Simulation summary

crystal	symmetry	case	method	remark	result
PdCd2Ga	Fmmm, #69	-	LDA	-	density of states within about 0.4 eV of the Fermi level 0.336 states/eV per atom
Fe6AlGaGe4	Immm	-	r²SCAN+rVV10	-	density of states within about 0.4 eV of the Fermi level 0.443 states/eV per atom; spin polarisation near the Fermi level -18.94 %; largest spin moment on one atom 2.226 μB; energy of mixing from Fe3GaGe2 and Fe3AlGe2 in the P6/mmm structure -0.847 meV/atom
HfTa2W3C6	P4mm	-	SCAN+rVV10	-	density of states within about 0.4 eV of the Fermi level 0.376 states/eV per atom
Nb5Fe	P4/mmm, #123	-	WC	-	density of states within about 0.4 eV of the Fermi level 1.038 states/eV per atom; spin polarisation near the Fermi level 6.47 %; largest spin moment on one atom 1.175 μB
W2Ti4C5Si	P3m1, #156	in the W2Mo4C5Si lattice	AM05	-	density of states within about 0.4 eV of the Fermi level 0.551 states/eV per atom
In4P3Te	Pm-3m, #221	-	LDA	-	density of states within about 0.4 eV of the Fermi level 0.380 states/eV per atom
Zn3N2	C2/m	-	optPBE-vdW	-	density of states within about 0.4 eV of the Fermi level 0.034 states/eV per atom
TiPtNiZn	F222, #22	-	revTPSS	doubtful: the average over energy may be far from the value at the Fermi level itself, and can even change the other way	density of states within about 0.4 eV of the Fermi level 0.658 states/eV per atom
CuGe2As3	Cm, #8	-	r²SCAN	-	density of states within about 0.4 eV of the Fermi level 0.109 states/eV per atom
AuGeBi	P3m1, #156	-	HSE06	-	density of states within about 0.4 eV of the Fermi level 0.393 states/eV per atom
TaNbPt2S6Se2	Cm	-1.5% biaxial strain in the (001) plane	HSE06+D3(BJ)	-	density of states within about 0.4 eV of the Fermi level 0.230 states/eV per atom; energy relative to the unstrained cell 3.694 meV/atom; mean in-plane stress, positive in tension -2.204 GPa
Cu3Al	P4/mmm, #123	-	r²SCAN	-	density of states within about 0.4 eV of the Fermi level 0.284 states/eV per atom
Nb3Te4	P63/m, #176	-	PBEsol	-	density of states within about 0.4 eV of the Fermi level 0.433 states/eV per atom
NbMo3S8	R3m, #160	-	HSE06+D3(BJ)	-	density of states within about 0.4 eV of the Fermi level 0.235 states/eV per atom
BaPtGaSn2	Fmm2, #42	-	PBEsol	-	density of states within about 0.4 eV of the Fermi level 0.360 states/eV per atom
Ru3RhSn8	P422, #89	biaxially strained by -1% in the (100) plane	HSEsol+SOC	-	density of states within about 0.4 eV of the Fermi level 0.393 states/eV per atom; energy relative to the unstrained cell 3.295 meV/atom; mean in-plane stress, positive in tension -2.871 GPa
NbB	P21/m, #11	-	MS-PBEl	-	density of states within about 0.4 eV of the Fermi level 0.238 states/eV per atom
Au4Mg3In5	P-43m, #215	-	OFR2	-	density of states within about 0.4 eV of the Fermi level 0.366 states/eV per atom
MoNi3Al2	P4/mmm, #123	-	PBEsol+SOC	-	density of states within about 0.4 eV of the Fermi level 0.667 states/eV per atom
LiHfSe2	P-3m1, #164	-	rSCAN	-	density of states within about 0.4 eV of the Fermi level 0.362 states/eV per atom
Ru4Al3Ge	Im-3m, #229	-	LAK	-	density of states within about 0.4 eV of the Fermi level 0.629 states/eV per atom; energy of mixing from RuAl and RuGe in the Pm-3m structure -49.57 meV/atom
Hf4ZrTiN4	P2/m, #10	-	vdW-DF2	-	density of states within about 0.4 eV of the Fermi level 0.491 states/eV per atom; energy of mixing from Hf2ZrN2 and Hf2TiN2 in the R-3m structure 8.131 meV/atom
Ta3AgAu	I4mm	-	r²SCAN+SOC	-	density of states within about 0.4 eV of the Fermi level 0.574 states/eV per atom; energy of mixing from Ta3Au2 and Ta3Ag2 in the I4/mmm structure -5.908 meV/atom
MgMo2O4	Fd-3m, #227	external pressure of 9 GPa	MS-PBEl	-	density of states within about 0.4 eV of the Fermi level 0.446 states/eV per atom